Simulation summary

| compound | symmetry | system | theory | surface energy [J/m2] | experiment |
|---|---|---|---|---|---|
| triclinic CaCO3 (calcium carbonate) | P-1, no. 2 | (001) surface, film thickness 18.7 Å | r²SCAN | 0.4 | CaCO3 (R-3c): surface energy = 0.23 J/m² (experimental) |
| Rb2NiBr5 | I4mm | (100) surface, 7.4 Å film | r²SCAN | 0.1 | - |